- ordered W0.5Mo0.5N [P3m1]: LDA (remark: without LO-TO splitting) highest phonon wavenumber at q = 0 (without LO–TO splitting) 742 cm^-1
- ZnSnO3 [C2/m]: MACE-MPA-0 (machine-learned potential) (remark: without LO-TO splitting) highest phonon wavenumber at q = 0 (without LO–TO splitting) 642 cm^-1
- Pt3Pd2 [C2/m]: PBEsol (remark: without LO-TO splitting) highest phonon wavenumber at q = 0 (without LO–TO splitting) 207 cm^-1
- TiSiO4 [Cmmm]: PBEsol (remark: without LO-TO splitting) highest phonon wavenumber at q = 0 (without LO–TO splitting) 849 cm^-1
- Fe2CoPd [P4/mmm]: PBE (remark: without LO-TO splitting) highest phonon wavenumber at q = 0 (without LO–TO splitting) 249 cm^-1
- TiTaNbC3 [P3m1]: LDA (remark: without LO-TO splitting) highest phonon wavenumber at q = 0 (without LO–TO splitting) 674 cm^-1
- Pd2GeSi [Pmn21]: MACE-MPA-0 (machine-learned potential) (remark: without LO-TO splitting) highest phonon wavenumber at q = 0 (without LO–TO splitting) 308 cm^-1
- LaGeSi [I-4m2]: SevenNet-l3i5 (machine-learned potential) (remark: without LO-TO splitting) highest phonon wavenumber at q = 0 (without LO–TO splitting) 334 cm^-1